Simulation summary

Q: What does PBEsol+U give for NbO₂ in #14 (remark: without LO-TO splitting)?
A: The top zone-centre optical mode is 710 1/cm.

Task: estimate the r²SCAN+rVV10 result for Na₂AgSb in #63 (remark: without LO-TO splitting).
Answer: top zone-centre optical mode 211 1/cm

Q: What does r²SCAN give for BiIrO₄ in #15 (remark: without LO-TO splitting)?
A: The top zone-centre optical mode is 730 1/cm.

Task: estimate the r²SCAN result for Tb2Cu(SO4)2(OH)4 in P21/c (remark: without LO-TO splitting).
Answer: top zone-centre optical mode 3761 1/cm